First-principles data

Task: estimate the r2SCAN result for an O atom (bonded to 1 Ga and 3 Zn; 2.89 Å from the defect) at an O vacancy holding one H (charge +1; as H on metal; the missing O was bonded to 5 Zn; nearest metals Zn at 2.1 Å, Zn at 2.1 Å, Zn at 2.4 Å, Zn at 2.4 Å and Zn at 2.8 Å) in non-crystalline Ga-Zn oxide of metal composition Ga:Zn = 1:5 (remark: not checked against measurements; a learned potential made the glass; without the cell's charged background, about 0.2 eV higher per unit of positive charge; with the core hole its sign may differ).
Answer: initial-state O 1s binding energy relative to the average for oxygen in the defect-free film 0.81 eV and initial-state oxygen 1s core-electron binding energy minus that of the same atom without the defect 0.39 eV

Q: What does r2SCAN give for an O atom (bonded to 1 In, 1 Ga and 2 Zn; 2.39 Å from the defect) at interstitial H (charge +1; as a hydroxyl; nearest metals Zn at 2.5 Å, In at 2.7 Å, Zn at 2.7 Å, In at 2.8 Å and Ga at 3.1 Å) in a-InGaZnO (In:Ga:Zn = 2:3:1) (remark: not checked against measurements; a learned potential made the glass; includes a lasting rearrangement of the glass; without the cell's charged background, about 0.2 eV higher per unit of positive charge; with the core hole its sign may differ)?
A: The initial-state O 1s binding energy relative to the average for oxygen in the defect-free film is 0.19 eV and the initial-state oxygen 1s core-electron binding energy minus that of the same atom without the defect is 0.09 eV.

Task: estimate the r2SCAN result for an O atom (bonded to 2 Ga and 1 Zn; 2.86 Å from the defect) at interstitial H (charge -1; as a hydroxyl; nearest metals Ga at 2.3 Å, Zn at 2.4 Å, Zn at 2.6 Å, Zn at 2.7 Å and Zn at 3.0 Å) in non-crystalline Ga-Zn oxide of metal composition Ga:Zn = 1:2 (remark: not checked against measurements; a learned potential made the glass; metals trap two of the electrons, and in HSE06 such forms are almost never as stable as charge +1; includes a lasting rearrangement of the glass; without the cell's charged background, about 0.2 eV higher per unit of positive charge; with the core hole its sign may differ).
Answer: initial-state O 1s binding energy relative to the average for oxygen in the defect-free film 0.05 eV and initial-state oxygen 1s core-electron binding energy minus that of the same atom without the defect -0.02 eV

Q: What does r2SCAN give for an O atom (bonded to 1 Ga and 2 Zn; 1.57 Å from the defect) at interstitial H (charge +1; as a hydroxyl; nearest metals Zn at 2.5 Å, Ga at 2.5 Å, Ga at 2.5 Å, Ga at 2.6 Å and Zn at 2.8 Å) in non-crystalline Ga-Zn oxide of metal composition Ga:Zn = 1:1 (remark: not checked against measurements; a learned potential made the glass; includes a lasting rearrangement of the glass; without the cell's charged background, about 0.2 eV higher per unit of positive charge; with the core hole its sign may differ)?
A: The initial-state O 1s binding energy relative to the average for oxygen in the defect-free film is 0.19 eV and the initial-state oxygen 1s core-electron binding energy minus that of the same atom without the defect is 0.28 eV.

Task: estimate the r2SCAN result for an O atom (bonded to 2 Ga and 1 Zn; 2.51 Å from the defect) at interstitial H (charge -1; as H on metal; nearest metals Zn at 1.7 Å, Ga at 1.7 Å, Zn at 2.6 Å, Ga at 3.2 Å and In at 3.3 Å) in a-InGaZnO (In:Ga:Zn = 1:1:2) (remark: not checked against measurements; a learned potential made the glass; usually not the lowest form at this charge; includes a lasting rearrangement of the glass; without the cell's charged background, about 0.2 eV higher per unit of positive charge; with the core hole its sign may differ).
Answer: initial-state O 1s binding energy relative to the average for oxygen in the defect-free film -0.53 eV and initial-state oxygen 1s core-electron binding energy minus that of the same atom without the defect -0.36 eV

Task: estimate the r2SCAN result for an O atom (bonded to 2 In and 1 Ga; 3.03 Å from the defect) at interstitial H (charge -1; as H on metal; nearest metals Ga at 1.7 Å, In at 2.3 Å, Ga at 2.9 Å, Ga at 3.2 Å and In at 3.3 Å) in amorphous In-Ga oxide (In:Ga = 3:1) (remark: not checked against measurements; a learned potential made the glass; usually not the lowest form at this charge; without the cell's charged background, about 0.2 eV higher per unit of positive charge; with the core hole its sign may differ).
Answer: initial-state O 1s binding energy relative to the average for oxygen in the defect-free film -0.43 eV and initial-state oxygen 1s core-electron binding energy minus that of the same atom without the defect 0.16 eV

Q: What does r2SCAN give for an O atom (bonded to 1 In and 2 Ga; 3.46 Å from the defect) at interstitial H (charge -1; as H on metal; nearest metals Ga at 1.5 Å, Ga at 2.8 Å, Ga at 3.0 Å, Ga at 3.3 Å and In at 3.4 Å) in non-crystalline In-Ga oxide of metal composition In:Ga = 1:2 (remark: not checked against measurements; a learned potential made the glass; usually not the lowest form at this charge; without the cell's charged background, about 0.2 eV higher per unit of positive charge; with the core hole its sign may differ)?
A: The initial-state O 1s binding energy relative to the average for oxygen in the defect-free film is 0.20 eV and the initial-state oxygen 1s core-electron binding energy minus that of the same atom without the defect is 0.03 eV.

Q: What does r2SCAN give for an O atom (bonded to 1 Ga and 3 Zn; 2.47 Å from the defect) at interstitial H (charge -1; as H on metal; nearest metals Zn at 1.7 Å, Ga at 1.9 Å, Zn at 2.4 Å, Ga at 2.5 Å and In at 3.4 Å) in a-InGaZnO (In:Ga:Zn = 1:2:1) (remark: not checked against measurements; a learned potential made the glass; usually not the lowest form at this charge; without the cell's charged background, about 0.2 eV higher per unit of positive charge; with the core hole its sign may differ)?
A: The initial-state O 1s binding energy relative to the average for oxygen in the defect-free film is -0.04 eV and the initial-state oxygen 1s core-electron binding energy minus that of the same atom without the defect is -0.36 eV.

Task: estimate the r2SCAN result for an O atom (bonded to 2 In and 1 Zn; to 2 In, 1 Ga and 1 Zn without the defect; 3.16 Å from the defect) at interstitial H (charge +1; as a hydroxyl; nearest metals Ga at 2.7 Å, Ga at 2.7 Å, In at 2.8 Å, In at 2.8 Å and In at 3.0 Å) in a-InGaZnO (In:Ga:Zn = 4:1:1) (remark: not checked against measurements; a learned potential made the glass; without the cell's charged background, about 0.2 eV higher per unit of positive charge; with the core hole its sign may differ).
Answer: initial-state O 1s binding energy relative to the average for oxygen in the defect-free film -0.48 eV and initial-state oxygen 1s core-electron binding energy minus that of the same atom without the defect -0.47 eV

Task: estimate the r2SCAN result for an O atom (bonded to 2 In and 1 Ga; 3.17 Å from the defect) at an O vacancy (charge +2; the missing O was bonded to 3 In and 1 Ga; nearest metals In at 2.3 Å, In at 2.4 Å, Ga at 2.4 Å, In at 2.5 Å and Ga at 3.7 Å) in a-InGaZnO (In:Ga:Zn = 3:2:1) (remark: not checked against measurements; a learned potential made the glass; without the cell's charged background, about 0.2 eV higher per unit of positive charge; with the core hole its sign may differ).
Answer: initial-state O 1s binding energy relative to the average for oxygen in the defect-free film -0.34 eV and initial-state oxygen 1s core-electron binding energy minus that of the same atom without the defect 0.29 eV

Q: What does r2SCAN give for an O atom (bonded to 3 Ga; 2.84 Å from the defect) at interstitial H (charge -1; as H on metal; nearest metals Ga at 1.6 Å, Zn at 2.4 Å, Ga at 2.8 Å, Zn at 2.9 Å and Ga at 3.0 Å) in a-InGaZnO (In:Ga:Zn = 1:4:1) (remark: not checked against measurements; a learned potential made the glass; usually not the lowest form at this charge; without the cell's charged background, about 0.2 eV higher per unit of positive charge; with the core hole its sign may differ)?
A: The initial-state O 1s binding energy relative to the average for oxygen in the defect-free film is 0.02 eV and the initial-state oxygen 1s core-electron binding energy minus that of the same atom without the defect is -0.06 eV.

Q: What does r2SCAN give for an O atom (bonded to 3 In and 1 Ga; 3.69 Å from the defect) at an O vacancy holding one H (charge -1; as H on metal; the missing O was bonded to 1 In and 2 Ga; nearest metals Ga at 1.7 Å, Ga at 1.8 Å, In at 2.4 Å, Zn at 2.8 Å and Zn at 3.2 Å) in amorphous InGaZnO<sub>4</sub> (remark: not checked against measurements; a learned potential made the glass; metals trap two of the electrons, and in HSE06 such forms are almost never as stable as charge +1; without the cell's charged background, about 0.2 eV higher per unit of positive charge; with the core hole its sign may differ)?
A: The initial-state O 1s binding energy relative to the average for oxygen in the defect-free film is -0.06 eV and the initial-state oxygen 1s core-electron binding energy minus that of the same atom without the defect is 0.31 eV.

Task: estimate the r2SCAN result for an O atom (bonded to 2 Ga; to 3 Ga without the defect; 2.41 Å from the defect) at an O vacancy (charge +2; the missing O was bonded to 3 Ga; nearest metals Ga at 1.4 Å, Ga at 2.0 Å, Ga at 2.3 Å, Ga at 2.7 Å and Ga at 3.3 Å) in amorphous Ga<sub>2</sub>O<sub>3</sub> (remark: not checked against measurements; a learned potential made the glass; without the cell's charged background, about 0.2 eV higher per unit of positive charge; with the core hole its sign may differ).
Answer: initial-state O 1s binding energy relative to the average for oxygen in the defect-free film -0.51 eV and initial-state oxygen 1s core-electron binding energy minus that of the same atom without the defect -0.20 eV

Q: What does r2SCAN give for an O atom (neighbours Ga at 1.82 Å (which has 4 O), Ga at 1.95 Å (4 O), Zn at 1.99 Å (4 O)) in non-crystalline Ga-Zn oxide of metal composition Ga:Zn = 5:1 (pristine, quenched model 6) (remark: not checked against measurements; a learned potential made the glass)?
A: The initial-state O 1s binding energy relative to the average for oxygen in the defect-free film is -0.06 eV.

Task: estimate the r2SCAN result for an O atom (bonded to 3 In; 3.28 Å from the defect) at an O vacancy (charge +2; the missing O was bonded to 3 In; nearest metals In at 2.1 Å, In at 2.1 Å, In at 2.7 Å, Zn at 3.0 Å and In at 3.8 Å) in non-crystalline In-Zn oxide of metal composition In:Zn = 5:1 (remark: not checked against measurements; a learned potential made the glass; without the cell's charged background, about 0.2 eV higher per unit of positive charge; with the core hole its sign may differ).
Answer: initial-state O 1s binding energy relative to the average for oxygen in the defect-free film -0.24 eV and initial-state oxygen 1s core-electron binding energy minus that of the same atom without the defect 0.29 eV

Task: estimate the r2SCAN result for an O atom (neighbours Ga at 1.82 Å (which has 5 O), Ga at 1.89 Å (5 O), Ga at 1.92 Å (5 O)) in non-crystalline In-Ga oxide of metal composition In:Ga = 1:5 (pristine, quenched model 7) (remark: not checked against measurements; a learned potential made the glass).
Answer: initial-state O 1s binding energy relative to the average for oxygen in the defect-free film -0.55 eV

Q: What does r2SCAN give for an O atom (bonded to 2 In and 1 Ga; 3.33 Å from the defect) at an O vacancy (charge +2; the missing O was bonded to 1 In and 2 Ga; nearest metals Ga at 1.7 Å, Ga at 1.8 Å, In at 2.1 Å, Ga at 2.9 Å and Ga at 3.2 Å) in non-crystalline In-Ga oxide of metal composition In:Ga = 1:1 (remark: not checked against measurements; a learned potential made the glass; includes a lasting rearrangement of the glass; without the cell's charged background, about 0.2 eV higher per unit of positive charge; with the core hole its sign may differ)?
A: The initial-state O 1s binding energy relative to the average for oxygen in the defect-free film is -0.01 eV and the initial-state oxygen 1s core-electron binding energy minus that of the same atom without the defect is 0.10 eV.

Q: What does r2SCAN give for an O atom (bonded to 3 In and 1 Zn; to 2 In and 2 Zn without the defect; 3.26 Å from the defect) at an O vacancy holding two H (charge +2; as one H on metal and a hydroxyl; the missing O was bonded to 3 In and 1 Zn; nearest metals Zn at 1.7 Å, In at 2.0 Å, In at 2.6 Å, In at 3.0 Å and In at 3.6 Å) in non-crystalline In-Zn oxide of metal composition In:Zn = 1:3 (remark: not checked against measurements; a learned potential made the glass; without the cell's charged background, about 0.2 eV higher per unit of positive charge; with the core hole its sign may differ)?
A: The initial-state O 1s binding energy relative to the average for oxygen in the defect-free film is -0.17 eV and the initial-state oxygen 1s core-electron binding energy minus that of the same atom without the defect is -0.13 eV.

Task: estimate the r2SCAN result for an O atom (neighbours Zn at 1.89 Å (which has 4 O), Zn at 1.96 Å (5 O), Zn at 2.09 Å (5 O), In at 2.12 Å (4 O); 2.89 Å from the defect) at interstitial H (charge -1; as H on metal; nearest metals In at 1.8 Å, Zn at 2.4 Å, Zn at 2.5 Å, In at 2.8 Å and Zn at 3.0 Å) in a-InGaZnO (In:Ga:Zn = 2:1:3) (remark: not checked against measurements; a learned potential made the glass; usually not the lowest form at this charge; without the cell's charged background, about 0.2 eV higher per unit of positive charge; with the core hole its sign may differ).
Answer: initial-state O 1s binding energy relative to the average for oxygen in the defect-free film 0.06 eV and initial-state oxygen 1s core-electron binding energy minus that of the same atom without the defect -0.48 eV

Q: What does r2SCAN give for an O atom (bonded to 3 In and 1 Zn; 3.97 Å from the defect) at an O vacancy holding one H (charge -1; as H on metal; the missing O was bonded to 3 In; nearest metals In at 1.8 Å, In at 2.1 Å, In at 2.7 Å, In at 3.5 Å and In at 3.6 Å) in non-crystalline In-Zn oxide of metal composition In:Zn = 2:1 (remark: not checked against measurements; a learned potential made the glass; it may ionize in a larger cell; metals trap two of the electrons, and in HSE06 such forms are almost never as stable as charge +1; without the cell's charged background, about 0.2 eV higher per unit of positive charge; with the core hole its sign may differ)?
A: The initial-state O 1s binding energy relative to the average for oxygen in the defect-free film is 0.03 eV and the initial-state oxygen 1s core-electron binding energy minus that of the same atom without the defect is -0.02 eV.

Task: estimate the r2SCAN result for an O atom (bonded to 3 In and 1 Ga; 2.47 Å from the defect) at an O vacancy with one H 2.6 Å away (charge -1; as H on metal; the missing O was bonded to 2 In and 1 Ga; the metals nearest to the vacant site are In at 1.4 Å, In at 1.9 Å, Ga at 2.2 Å, In at 3.4 Å and In at 3.4 Å) in non-crystalline In-Ga oxide of metal composition In:Ga = 2:1 (remark: not checked against measurements; a learned potential made the glass; metals trap two of the electrons, and in HSE06 such forms are almost never as stable as charge +1; without the cell's charged background, about 0.2 eV higher per unit of positive charge; with the core hole its sign may differ).
Answer: initial-state O 1s binding energy relative to the average for oxygen in the defect-free film 0.29 eV and initial-state oxygen 1s core-electron binding energy minus that of the same atom without the defect 0.19 eV

Q: What does r2SCAN give for an O atom (bonded to 1 Ga and 3 Zn; 2.86 Å from the defect) at interstitial H (charge -1; as H on metal; nearest metals Zn at 1.6 Å, Ga at 1.8 Å, Ga at 2.9 Å, Zn at 3.1 Å and Zn at 3.2 Å) in non-crystalline Ga-Zn oxide of metal composition Ga:Zn = 2:1 (remark: not checked against measurements; a learned potential made the glass; usually not the lowest form at this charge; without the cell's charged background, about 0.2 eV higher per unit of positive charge; with the core hole its sign may differ)?
A: The initial-state O 1s binding energy relative to the average for oxygen in the defect-free film is 0.21 eV and the initial-state oxygen 1s core-electron binding energy minus that of the same atom without the defect is 0.08 eV.

Q: What does r2SCAN give for an O atom (bonded to 4 Zn; 3.47 Å from the defect) at an O vacancy (charge 0; the missing O was bonded to 1 In and 3 Zn; nearest metals In at 1.5 Å, Zn at 1.9 Å, Zn at 2.2 Å, Zn at 2.9 Å and Zn at 3.3 Å) in non-crystalline In-Zn oxide of metal composition In:Zn = 1:1 (remark: not checked against measurements; a learned potential made the glass; with the core hole its sign may differ)?
A: The initial-state O 1s binding energy relative to the average for oxygen in the defect-free film is -0.05 eV and the initial-state oxygen 1s core-electron binding energy minus that of the same atom without the defect is 0.02 eV.